titanium orthosilicate (TiSiO4) (I-4m2, tetragonal); MS0; hole effective mass (harmonic mean over directions): 3.835 mₑ
NbTl2O3F (I4mm, tetragonal); LAK; hole effective mass (harmonic mean over directions): 1.728 mₑ
InLaGeN2O2 (P3m1, trigonal); hybrid DFT (HSE06) (remark: doubtful); hole effective mass (harmonic mean over directions): 1.543 mₑ
cubic double perovskite CdWSr2O6; DFT (r2SCAN) (remark: doubtful); hole effective mass (harmonic mean over directions): 0.626 mₑ
Sr4Ca2SnGeSe8 (C2/m), +2.4% shear strain between [001] and [010]; DFT (r2SCAN) (remark: doubtful); hole effective mass (harmonic mean over directions): 0.775 mₑ
FeGe2 (P42/mnm); rSCAN (remark: doubtful: the gap is so narrow that the bands may be inverted); hole effective mass (harmonic mean over directions): 0.215 mₑ
SbScO3 (R3m, rhombohedral); r2SCAN+rVV10 (remark: doubtful); hole effective mass (harmonic mean over directions): 1.724 mₑ
Pb2BaCs2Te4 (C2/m, monoclinic), sheared by +3.6% between the [001] and [010] axes; DFT (LDA) (remark: doubtful); hole effective mass (harmonic mean over directions): 0.913 mₑ